Computed values

1. Ca2FeNi3P4 (No. 115): r2SCAN magnetic moment per atom 0.00 μB per atom
2. La2FeCuN (P4/mmm): r2SCAN C11 157 GPa, C12 49.1 GPa, C13 37.7 GPa, C33 240 GPa, C44 30.7 GPa, C66 23.5 GPa
3. Rb2Li2ZrS4 (No. 12): r2SCAN n(Rb 4p) per atom summed over filled states 6.0, barycentre of the filled part of the Rb 4p band referenced to the valence band edge Ev -10.44 eV, n(Zr 4d) per atom summed over filled states 2.5, n(S 3p) per atom summed over filled states 5.1, barycentre of the filled part of the S 3p band referenced to the valence band edge Ev -1.61 eV
4. NaHgScCl6 (No. 163): r2SCAN+rVV10 Bader partial charge averaged over Na sites 0.89 e, Bader partial charge averaged over Hg sites 0.98 e, Bader partial charge averaged over Sc sites 2.03 e, Bader partial charge averaged over Cl sites -0.65 e